According to PBEsol ΔSCF on r2SCAN geometries, the F_{Te}-Vac_{Cd} associate in cadmium telluride (charge -1, atom: Te with 3 Cd at 2.77 to 2.79 Å, 2.5 Å from the defect) (remark: such values missed their lab check, which had only other elements) has a Te 3d core-electron binding energy shift (ΔCEBE) relative to the pristine lattice of -0.67 eV.